According to rev-vdW-DF2 on r²SCAN+rVV10 geometries, one CO molecule on free-standing graphene with a six-atom hole (one ring) whose 6 rim atoms are replaced by N (remark: r2SCAN+rVV10 missed its lab check on the few such cases measured; partly strain, at r2SCAN+rVV10's lattice constant) has a permeation transition-state energy relative to the gas phase of 0.282 eV and an activation energy for permeation from the physisorbed state of 0.48 eV.